Simulation summary

monoclinic hafnium dioxide, Sn–H complex (Sn_Hf–H_i), M_tot = 1 μ_B at q = -2, M_tot = 0 μ_B at q = -3
functional: hybrid DFT (HSE06)
remark: one charge is never the lowest (negative U); the pair isn't bound at some charges; such energies were too low in their lab check
E_em for electron capture at q = -2 (vertical, if radiative): 0.16 eV
vertical optical ionization energy, electron to the conduction band, initial charge state -3: 2.58 eV

the gas-phase ligand exchange WCl5 + GeH4 → WHCl4 + GeH3Cl
functional: r2SCAN-D4//ωB97X-D3(BJ)
remark: not checked against measurements; strong spin-orbit coupling is left out
activation enthalpy at 298 K relative to the separated reactants on the doublet surface: 74.4 kJ/mol

splitting of Si(OSiH3)(OH)F-OSiH3 (model cluster for SiO2) at its Si–O bond by the HF2⁻ anion together with the NH4⁺ cation in aqueous medium, 1 M pre-complexed etchant, +3 explicit H2O, associative route
functional: LC-ωPBE-D3(BJ)/SMD//B3LYP-D4
remark: this method missed its lab check
G(reactant complex) − G(separated reactants) at 25 °C: 24.7 kJ/mol
relative free energy ΔG of the adduct IM1 at 25 °C (separated reactants taken as zero): 21.7 kJ/mol
second-intermediate free energy referenced to the free reactants (adduct, 25 °C): 33.2 kJ/mol
ΔG(separated reactants → Si-O cleavage TS3) at 25 °C: 46.0 kJ/mol
Gibbs free energy change from the separated reactants to the product complex at 25 °C: 7.6 kJ/mol

a single B adatom on Mo(100)
functional: DFT-PBEsol
remark: the same calculation in r2SCAN+rVV10 missed its lab check on barriers
E_d (hopping, easiest direction): 1.777 eV

interstitial boron in the subsurface region of stepped Ir(211), 1.4 × 10¹⁴ B atoms/cm², most stable position in the 2.15–4.3 Å depth range
functional: BEEF-vdW on rescaled rev-vdW-DF2 geometries
remark: the same calculation in rev-vdW-DF2 missed its lab check on pure metals
formation energy of absorbed B from gas-phase BH3 with 3/2 H2(g) as by-product (negative means exothermic): -0.26 eV
energy referenced to boron adsorbed on the surface: 1.64 eV

θ-aluminium oxide (space group C2/m, no. 12), Ga interstitial migration, path: the lowest for long-range travel along one line, charge +3
functional: DFT (r2SCAN)
remark: not checked against measurements
E_mig: 0.68 eV

a-Si:H (10% H, H12Si108 cell), reaction Si-H + NH3 → Si-NH2 + H2 of one molecule with one Si-H bond, one 1.5 Å target bond screened for a low TS, attacked Si coordinated by H (1.50 Å), Si (2.35 Å), Si (2.36 Å) and Si (2.38 Å), leaving H coordinated by 1 Si
functional: r2SCAN+rVV10
remark: barely checked against measurements; a learned potential made the glass; other bonds change too; probably about 0.2 eV too low, to judge by coupled cluster on molecules; the highest of 2 saddles; includes the molecule's move from another atom, where it may react more easily
barrier to reaction from the molecule's energetically most favourable state beside the bond: 1.96 eV

the gas-phase ion-pair formation e⁻ + BCpMe2 → BCpMe⁺ + CH3⁻ + e⁻
functional: r2SCAN-D4//ωB97X-D3(BJ)
remark: not checked against measurements
reaction threshold energy from thermochemistry at 0 K: 8.52 eV